formula; symmetry; case; functional; remark; result
the gas-phase dissociative electron attachment e⁻ + Sc(NCO)3 → Sc(NCO)2 + NCO⁻; -; -; ωB97M-V//ωB97X-D3(BJ); not checked against measurements; 0 K thermochemical threshold energy 1.70 eV
InMe3 adsorbed on Ir(111), with a quarter layer of O in fcc hollows (2×2); -; undissociated, 0.98 molecules/nm²; rev-vdW-DF2; "not checked against measurements; at best metastable, as a reacted form is lower in r2SCAN+rVV10"; E_slab+ads − E_slab − E_ads,free -0.95 eV
single gas-phase pair of neutral Nb and Ag atoms; -; most stable electronic state found; scalar-relativistic r2SCAN; -; "E(next) − E(lowest) for the electron configurations found at R = 1.3 Å 0.06 eV; E(next) − E(lowest) for the electron configurations found at R = 1.4 Å 0.06 eV; E(next) − E(lowest) for the electron configurations found at R = 1.5 Å 0.11 eV; E(next) − E(lowest) for the electron configurations found at R = 1.6 Å 0.11 eV; E(next) − E(lowest) for the electron configurations found at R = 1.8 Å 0.08 eV; E(next) − E(lowest) for the electron configurations found at R = 2 Å 0.12 eV"
one Pd adatom on free-standing monolayer 1H-MoS2 carrying a columnar O double substitution of S; -; -; RPBE on r2SCAN+rVV10 geometries; "the same calculation in r2SCAN+rVV10 missed its lab check; a site away from the opening is lower"; "E_bind at the most favourable binding site, free-atom reference, positive when bound 1.30 eV; energy of the most strongly bound site measured from the adatom state on the pristine sheet 0.22 eV"
amorphous Si3N4 with 4.3 NH2 and 4.3 NH per nm²; -; reaction CoCp(CO)2 → Co(C5H5)(CO)* + CO (CoCp(CO)2 = dicarbonyl(cyclopentadienyl)cobalt), 1.16 nm² cell; HSE06-D3(BJ)//r2SCAN+rVV10; "r2SCAN+rVV10 missed its lab check on barriers; a spin crossing wasn't calculated; its edge-sharing tetrahedra may be unusually reactive; its electronic state is in doubt; one patch of a glass that a learned potential made; the slab has a lower form"; "Ea from the adsorbed state 1.18 eV; ETS − E(separated reactants) 0.36 eV"
gaseous Mn(allyl)2; -; -; ωB97M-V//PBE0-D3(BJ); a ground state's spin is unsure; ground-state spin multiplicity, M = 2S + 1 4
tetragonal (P42/nmc) ZrO2 co-doped with 12.5 at.% Al and 6.25 at.% W (cation basis); -; fully relaxed, single Zr26Al4W2O64 SQS; HSE06 hybrid DFT; "not checked against measurements; the tetragonal cell is distorted, and is tetragonal only on average"; theoretical bandgap (counting any defect levels) 4.47 eV
a vacancy of N at the 180° domain wall on (10-10) in wurtzite AlN; -; the zigzag inversion boundary IDB*, charge +3, one defect per 185 Å² of wall; HSE06 on r2SCAN+rVV10 geometries; "not checked against measurements; uncorrected for its images' field, which can attract the wall"; "domain-wall binding energy of the defect (positive = bound) 0.511 eV; absolute energy difference between the two domains 0.000 eV"
cubic titanium nitride (TiN); Fm-3m; suspended (100)-oriented film, 0.64 nm in thickness,, 3 atomic layers thick, top surface covered by an ordered chlorine overlayer at 5.6 atoms nm⁻², T = 300 K, current ∥ [001]; RPBE on rescaled r2SCAN geometries; not checked against measurements; "width-normalized ballistic conductance 6.76 G₀/nm; Sharvin conductance per unit area 0.817 ×10¹⁵ S/m²; ballistic conductance per unit area relative to bulk 0.744; relative conductivity σ/σ_bulk (constant-τ approximation, same τ for both) 0.617; fraction of the adsorbate-free film's ballistic conductance along the same lattice direction 0.775"
the gas-phase reaction TiH(NMe2)3 → TiH(NMe2)2 + NMe2; -; -; a collision-limit estimate on PBE0-D3(BJ); not checked against measurements; "common logarithm of an upper bound on the high-pressure-limit rate constant in s⁻¹ at 200 °C -15.6; common logarithm of an upper bound on the high-pressure-limit rate constant in s⁻¹ at 300 °C -9.4; common logarithm of an upper bound on the high-pressure-limit rate constant in s⁻¹ at 400 °C -5.0"
the gas-phase ion-pair formation e⁻ + Si(O)H2 → Si(O)H⁺ (rearranged) + H⁻ + e⁻; -; -; PBE0-D3(BJ)//ωB97X-D3(BJ); not checked against measurements; 0 K thermochemical threshold energy 9.13 eV
gas-phase electron-impact dissociative ionization Au(PF3) + e⁻ → Au⁺ + PF3 + 2e⁻; -; -; r2SCAN-D4//ωB97X-D3(BJ); not checked against measurements; 0 K thermochemical threshold energy 10.75 eV
orthorhombic LaAl; Cmcm; r²SCAN geometry, cell setting with c < b < a; HSE06 hybrid DFT; -; "resistivity–mean free path product for transport along a, constant-λ approximation 60.0 ×10⁻¹⁶ Ω m²; ρλ along the b axis at constant λ 41.0 ×10⁻¹⁶ Ω m²; c-axis ρ₀λ figure of merit in the constant-mean-free-path approximation 30.3 ×10⁻¹⁶ Ω m²; ρλ (constant λ, from direction-averaged σ) 40.5 ×10⁻¹⁶ Ω m²"
ion-pair production in the gas phase (e + WH5 → WH4⁺ + H⁻ + e); -; -; PBE0-D3(BJ)//ωB97X-D3(BJ); not checked against measurements; 0 K thermochemical threshold energy 10.63 eV
an adlayer of acac on Ru(10-15); -; 1.35 nm² cell, acac: acetylacetonate; RPBE//rev-vdW-DF2; "not checked against measurements; a forced packing, past saturation"; coverage-dependent average formation energy per adsorbate, θ = 5.2 nm⁻², relative to CH4, H2O and H2 in the gas phase 7.28 eV
pristine Cu(111); -; "reaction [C4H9S]* + HfCp(NMe2)3 → NMe2* + [C4H9S]Hf(C5H5)(NMe2)2 (HfCp(NMe2)3 = (cyclopentadienyl)tris(dimethylamido)hafnium) at a full inhibitor layer of butanethiol (bound by BuSH → C4H9S* + ½ H2; 6.1 per nm²), less one molecule per cell,, 1.48 nm² slab cell, gas phase at 10 Pa"; transition-state theory on optB88-vdW//r2SCAN+rVV10; "not checked against measurements; a surface atom is drawn up, over an unknown barrier; an inhibitor lifts off the surface, over an unknown barrier; from a constrained structure, not a true saddle; with estimated vibrations"; log10 of the forward rate constant from the adsorbed state (s⁻¹) at 250 °C -14.8